We ran GGA-PBEsol on the band of the bend of OH bonded to Si (mixed with the motion of the slab's own bonds; the 3rd highest in wavenumber of 3 such; 2 modes per cell) at the reacting site after the step O-H* + O-MoOCl3* → (O)2MoOCl2* + HCl (earlier: MoOCl4 binds at O-H and loses Cl as HCl) on amorphous SiO2 with 4.1 OH per nm² (1.5 nm² cell) (remark: such values missed their lab check in r2SCAN+rVV10; one small patch, and a learned potential made the glass; another conformer than in r2SCAN+rVV10; the product may have lower forms) and found that its intensity-weighted band centre (harmonic) is 833 cm⁻¹.